crystal & space group & case & experimental value & method & κ_lat,c (300 K, BTE, PBEsol) [W/m-K] \\
\hline
ilmenite-type MgSnO3 & R-3 & temperature: 300, grain: 20 & MgSnO3 (phase not stated): thermal conductivity 0.0761 W/(cm K), or 7.61 W/(m K) (317.3 K, bulk density 5.18 g/cm3, water absorption 0.26%) & GGA-PBEsol & 11.81 \\
lithium carbodiimide & I4/mmm & temperature: 300, grain: 20 & - & GGA-PBEsol & 13.01 \\